corundum (Al₂O₃), Ga-for-Al substitution next to a Ga-for-Al substitution, charge -1, spin 1/2, about C1 symmetry, nucleus: O with 2 Al at 1.80 to 1.89 Å and 1 Ga at 1.86 Å, 2.29 Å from the atom with the most spin; HSE06 (remark: this charge is never the stable one); net p spin on the atom (in its PAW sphere): 0.027 electrons
HfO2 [Pca21], N on O's site next to Si on Hf's site, charge 0, spin 1/2, on the O site with 3 Hf at a mean 2.10 Å, about C1 symmetry, nucleus: N with 1 Si at 1.83 Å and 2 Hf at 2.24 to 2.29 Å, part of the defect and with the most spin; HSE06 (remark: this charge is never the stable one; the electron may be partly the host's own); net p spin on the atom (in its PAW sphere): 0.541 electrons